DFT results

α-Al2O3 (R-3c), La on Al's site next to interstitial Cu, charge 0, spin 1/2, about C1 symmetry, nucleus: O with 4 Al at 1.85 to 1.99 Å, 2.4 Å from the atom with the most spin by HSE06 (remark: this charge is never the stable one) → isotropic ¹⁷O hyperfine constant A_iso -70.3 MHz, anisotropic ¹⁷O hyperfine coupling constant b (A∥ = a + 2b) -7.94 MHz, ¹⁷O quadrupole coupling constant 2.42 MHz, nuclear quadrupole coupling asymmetry η 0.55, Voronoi spin population of the atom 0.055 electrons, PAW-sphere s spin population of the atom 0.007 electrons
o-HfO2 (Pca2_1), Sc–Si defect pair (ScHf–SiHf), charge 0, spin 1/2, about C1 symmetry, nucleus: O with 3 Hf at 2.01 to 2.22 Å, 2.77 Å from the atom with the most spin by PBEsol on HSE06 geometries (remark: a lower, rearranged state exists; the electron may be partly the host's own) → isotropic ¹⁷O hyperfine constant A_iso -4.98 MHz, anisotropic ¹⁷O hyperfine coupling constant b (A∥ = a + 2b) -8.30 MHz, ¹⁷O quadrupole coupling constant 1.57 MHz, Voronoi spin population of the atom 0.051 electrons
monoclinic ZrO2, Pd atom occupying a Zr lattice site (PdZr), charge +2, spin 1, about C1 symmetry, nucleus: O with 3 Zr at 2.06 to 2.14 Å, 4.75 Å from the atom with the most spin by r²SCAN on HSE06 geometries (remark: a lower, rearranged state exists; in a test radical the isotropic part was over 25% off the all-electron value) → isotropic ¹⁷O hyperfine constant A_iso -6.24 MHz, anisotropic ¹⁷O hyperfine coupling constant b (A∥ = a + 2b) -6.70 MHz
ordered Hf0.5Zr0.5O2 (Pc), La–Sr defect pair (LaZr–SrHf), polar orthorhombic phase, Hf and Zr in alternate (001) planes, charge 0, spin 1/2, about C1 symmetry, nucleus: O with 2 Zr at 2.06 to 2.13 Å and 1 Hf at 2.15 Å, 2.75 Å from the atom with the most spin by PBEsol on HSE06 geometries (remark: the defect's images may have set the spin's place) → isotropic ¹⁷O hyperfine constant A_iso -3.03 MHz, anisotropic ¹⁷O hyperfine coupling constant b (A∥ = a + 2b) -6.87 MHz, ¹⁷O quadrupole coupling constant 0.83 MHz, Voronoi spin population of the atom 0.043 electrons